Calculated properties

Formula & Space group & Case & Method & E$_{ads}$(C) from RPBE [eV] \\
\hline
Li2RhAs & F-43m & (111) surface & RPBE & 3.30 \\